Computed values

According to RPA@r2SCAN, WAl (Fd-3m) (remark: doubtful: it includes the strain energy of another functional's geometry) has a total energy with respect to the P4/nmm structure of 63.50 meV/atom. At the LDA level, V2Pd (Fd-3m) (remark: doubtful: it includes the strain energy of another functional's geometry) shows a total energy with respect to the P4/nmm structure of 77.76 meV/atom. At the HSE06 level, ZrTaSi (I4/mmm) (remark: doubtful: it includes the strain energy of another functional's geometry) shows a total energy with respect to the P4/nmm structure of -1.37 meV/atom. At the WC level, LuSeF (P-6m2) (remark: doubtful: it includes the strain energy of another functional's geometry) shows a total energy with respect to the P4/nmm structure of 12.40 meV/atom.